Computed values

According to r2SCAN molecular dynamics, the recoil ejection of SiH3 from the surface of H-capped Si(110) (one H per top Si) after extra H uptake of 9.6 per nm² (individual trajectory after a 8.292 eV surface-normal kick toward the vacuum on SiH₃ as a whole, linked to the slab by 1 Si–Si bond, its Si located 2.44 Å below the uppermost atom, 1.25 nm² cell at 0 K) has a magnetization integrated over the atomic spheres of the SiH₃ at 118.01 fs of 0.28 μB and a magnetization integrated over the atomic spheres of the SiH₃ at 131.8 fs of 0.30 μB.